Computed values

compound & space group & system & theory & remark & result \\
\hline
Lu3IrO & #167 & - & r2SCAN & - & density 13.03 g/cc; mean nearest-neighbour distance 2.404 Å; length of lattice vector a 6.464 Å; c lattice constant 15.49 Å; ⟨d_NN⟩ (Lu site, 2-fold coordination) 2.336 Å \\
CaAu2GeS2Se2 & #5 & - & r2SCAN+D3(BJ) & - & average electron effective mass 0.31 m0 \\
C2Sb2O6S2 & #15 & pressure: 6 GPa & LDA & - & average electron effective mass 0.85 m0 \\
ZrNbC & #164 & pressure: 5 GPa & PBEsol & - & mean atomic volume 14.7 Å³ per atom \\
Ti3C2As & P63/mmc & -2% biaxial strain in the (10-10) plane & r2SCAN & - & mean atomic volume 11.9 Å³ per atom \\
C6H14N4O6 & #14 & +4.5% equibiaxial strain in (100) & r2SCANh & - & theoretical bandgap energy 4.35 eV \\
Sr2TiNbO6 & #12 & - & PBEsol & - & length of lattice vector a 9.670 Å; unit-cell edge length b 5.583 Å; c lattice constant 5.603 Å; density 5.548 g/cc; mean nearest-neighbour distance 2.097 Å; angle between the a and c axes of the conventional cell 125.4 deg \\
FeSn4 & #124 & +1.5% (001) biaxial strain, out-of-plane dimension fixed & r2SCAN & doubtful & density of states N(E) averaged over approximately E_F ± 0.2 eV 0.453 states/eV per atom; strain energy E_s 6.454 meV atom⁻¹; avg. in-plane stress (+ = tension) 2.919 GPa \\
NaWF6 & #225 & - & PBEsol & doubtful: the average over energy may be far from the value at the Fermi level itself, and can even change the other way & density of states N(E) averaged over approximately E_F ± 0.2 eV 1.854 states/eV per atom \\
Rb2Ge2Se5 & #14 & - & PBEsol & - & mean atomic volume 34.1 Å³ per atom \\
AgIn8 & #139 & pressure: 6 GPa & r2SCAN & - & length of lattice vector a 9.608 Å; c lattice constant 4.400 Å; density 8.392 g/cc; mean nearest-neighbour distance 3.108 Å; minimum first-shell coordination distance d_min of In 3.087 Å; maximum first-shell bond length around indium 3.311 Å \\
Pb2TiRuO6 & #123 & - & PBEsol+DMFT & - & maximum long-time d-shell magnetic moment in the paramagnetic phase 0.848 μB; largest instantaneous d-electron local moment 1.712 μB; quasiparticle mass enhancement 1/Z 1.900 \\
NaMnAsO4 & I-4 & - & SevenNet-0 (machine-learned potential) & - & bulk modulus B 35 GPa \\
MgLiP & #129 & - & BEEF-vdW & - & heat of formation -0.70 eV atom⁻¹ \\
ordered PbS0.2Se0.6Te0.2 & #107 & - & LAK & - & orientationally averaged effective hole mass (harmonic average) 0.248 m0 \\
SrCuSeF & #129 & - & r2SCAN & - & heat of formation -2.27 eV atom⁻¹ \\
MnZn2Al6 & #190 & - & SevenNet-l3i5 (machine-learned potential) & - & lowest q = 0 optical phonon frequency ν_opt (minus sign if imaginary) 48.25 cm-1 \\
Au2Si & #225 & - & OFR2 & - & mean atomic volume 17.6 Å³ per atom \\
Ti3Pd2PtGe2Si & #38 & ε_[001] = +2%, uniaxial & r2SCAN & - & maximum first-shell bond length around palladium 2.511 Å; mean transverse normal strain -0.689 % \\
Mg2LaSi2 & #123 & - & MS2 & - & density of states N(E) averaged over approximately E_F ± 0.2 eV 0.320 states/eV per atom \\
Ba2IrO6 & Fm-3m & +4.5% biaxial strain in the (110) plane, other dimensions held & TM & - & density of states N(E) averaged over approximately E_F ± 0.2 eV 0.715 states/eV per atom \\
SrIn5O8 & #216 & - & r2SCAN & - & heat of formation -1.95 eV atom⁻¹ \\
Zn3STe2 & #156 & ε_[1-100] = +0.5%, uniaxial & PBEsol & - & strain energy E_s 0.095 meV atom⁻¹; longitudinal stress in uniaxial tension (+) or compression (−) 0.334 GPa \\
Sc2CuGe3 & P-6m2 & - & PBEsol & without LO-TO splitting & highest-frequency Γ mode without LO–TO splitting 268 cm-1 \\